We ran r2SCAN on TlMnIO6 (space group P312) and found that its electron DOS effective mass is 2.2 m0, its Nc at room temperature is 8.1e+19 per cm³, its energy separation to the next conduction band of the same spin is 0.37 eV, its hole effective mass is 0.70 m0, its mh* (DOS) is 0.88 m0 and its effective density of states for holes at room temperature is 2.1e+19 per cm³.
We ran r2SCAN on CaAuF5 (space group P-1, No. 2) and found that its electron DOS effective mass is 11 m0, its Nc at room temperature is 9.2e+20 per cm³, its spacing of the two lowest CBs is 2.96 eV, its hole effective mass is 6.8 m0, its mh* (DOS) is 11 m0 and its effective density of states for holes at room temperature is 9.1e+20 per cm³.
When LaNdN2 (space group R-3m, No. 166) is calculated with r2SCAN, the electron DOS effective mass is 0.54 m0, the Nc at room temperature is 9.9e+18 per cm³, the spacing of the two lowest CBs is 3.73 eV, the hole effective mass is 0.37 m0, the mh* (DOS) is 1.6 m0 and the effective density of states for holes at room temperature is 5e+19 per cm³.
When Na6AtBr5 (space group C2/m) is calculated with r2SCAN+rVV10, the electron DOS effective mass is 0.30 m0, the Nc at room temperature is 4.2e+18 per cm³, the spacing of the two lowest CBs is 1.73 eV, the hole effective mass is 2.1 m0, the mh* (DOS) is 4.7 m0 and the effective density of states for holes at room temperature is 2.6e+20 per cm³.
We ran r2SCAN+rVV10 on TlYSnBr6 (space group P-31c, No. 163) and found that its electron DOS effective mass is 4.1 m0, its Nc at room temperature is 2.1e+20 per cm³, its spacing of the two lowest CBs is 0.00 eV, its hole effective mass is 1.1 m0, its mh* (DOS) is 1.0 m0 and its effective density of states for holes at room temperature is 2.6e+19 per cm³.
We ran r2SCAN on LiBa2Fe2N3 (space group C2/c, No. 15) and found that its electron DOS effective mass is 6.4 m0, its Nc at room temperature is 4.1e+20 per cm³, its energy separation to the next conduction band of the same spin is 0.04 eV, its hole effective mass is 0.95 m0, its mh* (DOS) is 2.1 m0 and its effective density of states for holes at room temperature is 7.4e+19 per cm³.
When C12H8Ag2N8O6 (space group C2/c, No. 15) is calculated with r2SCAN+rVV10, the electron DOS effective mass is 7.8 m0, the Nc at room temperature is 5.4e+20 per cm³, the spacing of the two lowest CBs is 0.00 eV, the hole effective mass is 7.7 m0, the mh* (DOS) is 5.7 m0 and the effective density of states for holes at room temperature is 3.4e+20 per cm³.
We ran r2SCAN+rVV10 on C16H16N2O2Pd (space group P21/c, No. 14) and found that its electron DOS effective mass is 5.3 m0, its Nc at room temperature is 3.1e+20 per cm³, its spacing of the two lowest CBs is 0.00 eV, its hole effective mass is 4.0 m0, its mh* (DOS) is 9.0 m0 and its effective density of states for holes at room temperature is 6.8e+20 per cm³.
We ran r2SCAN on TlH5P2O8 (space group C2/c, No. 15) and found that its electron DOS effective mass is 1.7 m0, its Nc at room temperature is 5.5e+19 per cm³, its spacing of the two lowest CBs is 0.14 eV, its hole effective mass is 7.6 m0, its mh* (DOS) is 5.4 m0 and its effective density of states for holes at room temperature is 3.1e+20 per cm³.
We ran r2SCAN+rVV10 on K3TaTe3S (space group R3m, No. 160) and found that its electron DOS effective mass is 2.2 m0, its Nc at room temperature is 8.3e+19 per cm³, its spacing of the two lowest CBs is 0.00 eV, its hole effective mass is 0.70 m0, its mh* (DOS) is 0.76 m0 and its effective density of states for holes at room temperature is 1.7e+19 per cm³.
When C12H12F3NO3S (space group P1, No. 1) is calculated with r2SCAN+rVV10, the electron DOS effective mass is 10 m0, the Nc at room temperature is 8.4e+20 per cm³, the spacing of the two lowest CBs is 0.42 eV, the hole effective mass is 4.4 m0, the mh* (DOS) is 6.4 m0 and the effective density of states for holes at room temperature is 4.1e+20 per cm³.
We ran r2SCAN on CsK2TcO4 (space group I-42m, No. 121) and found that its electron DOS effective mass is 1.9 m0, its Nc at room temperature is 6.4e+19 per cm³, its energy separation to the next conduction band of the same spin is 0.21 eV, its hole effective mass is 32 m0, its mh* (DOS) is 16 m0 and its effective density of states for holes at room temperature is 1.6e+21 per cm³.